Simulation summary

YCu2O4 in I41/a, (110) surface, ending in O over Y, from the bulk band edges by r2SCAN => electron affinity (EA) 4.81 eV